Calculated properties

According to r2SCAN+U, NaMgMoF6 (sodium magnesium molybdenum fluoride) (P-31c, #163) has a width of the fully spin-polarized energy window below the VBM of 2.89 eV and an energy separation between the spin-up and spin-down conduction band minima of 0.00 eV.

According to r2SCAN, the Ba-Ga-Al compound Ba4Ga4Al (P42/n, #86) has a V/N of 34.1 Å³ per atom.